With DFT-r2SCAN, we obtain for AlVO4 (C2/m) a rms displacement along one axis at 298 K (Al) of 0.060 Å, a rms displacement along one axis at 298 K (V) of 0.056 Å and a rms displacement along one axis at 298 K (O) of 0.076 Å. With DFT-r2SCAN, we obtain for Cs2O7U2 (C2/m, No. 12) (at 300 K) a lattice thermal conductivity (a) of 1.8 W/(m K), a lattice thermal conductivity (b) of 1.8 W/(m K) and a lattice thermal conductivity (c) of 0.89 W/(m K). With r2SCAN+rVV10, we obtain for 1T-CS2Ta2 a thermal expansion at 300 K (a) of 7.0 ppm/K, a thermal expansion at 300 K (b) of 7.0 ppm/K and a thermal expansion at 300 K (c) of 7.7 ppm/K. With DFT-r2SCAN, we obtain for walstromite (BaCa2O9Si3) (at 600 K) a median free path (heat carriers) of 11 nm, a median speed (heat carriers) of 2.9 km/s and a median lifetime (heat carriers) of 3.2 ps. With HSE06 + spin-orbit coupling, we obtain for valence-band holes in O3PbTe (P41, No. 76) a Seebeck coefficient at 300 K (doping 1e+18 per cm³) of 674 μV/K, a Seebeck coefficient at 300 K (doping 1e+19 per cm³) of 476 μV/K, a Seebeck coefficient at 300 K (doping 1e+20 per cm³) of 282 μV/K and a Seebeck coefficient at 300 K (doping 1e+21 per cm³) of 113 μV/K. With HSE06 + spin-orbit coupling, we obtain for electrons in InAlTe2 (I4/mcm) a highest power factor over relaxation time (300 K) of 3.6 ×10¹⁰ W/(m K² s), a highest power factor over relaxation time (600 K) of 12 ×10¹⁰ W/(m K² s) and a highest power factor over relaxation time (900 K) of 22 ×10¹⁰ W/(m K² s). With DFT-r2SCAN, we obtain for Y4Zr3O12 (P1) an electron Frohlich coupling of 4.15, an electron polaron binding of 319 meV, an electron polaron mass of 7.5 m_e and a mean longitudinal polar phonon of 72 meV. With r2SCAN+rVV10, we obtain for CuIn5S4Se4 (P-42m, No. 111) (at 600 K) a lattice thermal conductivity of 1.6 W/(m K), an isotopically pure lattice thermal conductivity of 1.6 W/(m K), a lattice thermal conductivity in 100 nm grains of 1.2 W/(m K), a lattice thermal diffusivity of 1.0 mm²/s, an isochoric heat capacity of 1.58 MJ/(m³ K) and a heat capacity weighted anharmonic linewidth percent of frequency of 4.1. With DFT-r2SCAN, we obtain for fluorite O2Th a highest polar longitudinal frequency of 576 cm-1. In experiments on O2Th (Fm-3m), the zone-centre LO phonon is 568 cm⁻¹ (fluorite). Calculations on electrons in the conduction band of InPPt5 (P4/mmm, No. 123) with HSE06 + spin-orbit coupling yield a highest power factor over relaxation time (300 K) of 0.26 ×10¹⁰ W/(m K² s), a highest power factor over relaxation time (600 K) of 1.4 ×10¹⁰ W/(m K² s) and a highest power factor over relaxation time (900 K) of 4.0 ×10¹⁰ W/(m K² s). Calculations on B6La (Pm-3m, No. 221) with DFT-r2SCAN yield a phonon energy below which half of the resistivity at 77 K lies of 13 meV. Calculations on BeSe2Zn (Pmn21, No. 31) (at 600 K) with DFT-r2SCAN yield a lattice thermal conductivity within one 100 nm grain (a) of 5.5 W/(m K), a lattice thermal conductivity within one 100 nm grain (b) of 3.9 W/(m K) and a lattice thermal conductivity within one 100 nm grain (c) of 3.9 W/(m K). Calculations on Ca2MgO6Rh (C2/m, No. 12) with DFT-r2SCAN (remark: has imaginary modes; without LO-TO splitting) yield a highest zone-center phonon frequency of 735 cm-1. With DFT-r2SCAN, we obtain for half-Heusler TiIrSb (F-43m) (remark: signs depend on the cell's orientation) a piezoelectric strain coefficient (d14) of -12.7 pC/N. Calculations on C10H8MnN6O4S2 (P-1, No. 2) with r2SCAN+rVV10 yield a mean phonon frequency (Mn) of 193 cm-1, a mean phonon frequency (C) of 839 cm-1, a mean phonon frequency (O) of 457 cm-1, a mean phonon frequency (N) of 749 cm-1, a mean phonon frequency (H) of 1665 cm-1 and a mean phonon frequency (S) of 218 cm-1. Calculations on B7FO13Zn3 boracite (at 600 K) with DFT-r2SCAN yield a lattice thermal conductivity of 3.5 W/(m K), an isotopically pure lattice thermal conductivity of 3.6 W/(m K), a lattice thermal conductivity in 100 nm grains of 2.9 W/(m K), a lattice thermal diffusivity of 0.96 mm²/s, an isochoric heat capacity of 3.68 MJ/(m³ K) and a heat capacity weighted anharmonic linewidth percent of frequency of 3.2.